{"compound": "α-cristobalite SiO₂(101) slab bearing 4.9 single silanols (≡Si-OH) per square nanometer of surface", "system": "band of the O-H stretch of OH bonded to Hf and Si (one mode per cell) at the reacting site before the step Hf-O-H* + SiMe3(NMe2) → Hf-O-SiMe3* + HNMe2 (earlier: HfCl4 binds at O-H and loses Cl as HCl, then H2O replaces the grafted group's Cl with OH, releasing HCl (three times)), 1.6 nm² cell", "method": "DFT-PBEsol", "remark": "not checked against measurements; rough, from few k-points", "infrared intensity (per cell, summed over both in-plane directions) [km/mol]": 180}